## amorphous In-Ga oxide (In:Ga = 1:2), O atom (neighbours Ga at 1.81 Å (which has 4 O), Ga at 1.85 Å (4 O), Ga at 1.91 Å (4 O)), defect-free, quenched sample 7
LAK ΔSCF on r2SCAN geometries results
remark: not checked against measurements; a learned potential made the glass
core-level O 1s binding-energy shift (relative to its element's mean in the defect-free film): 0.42 eV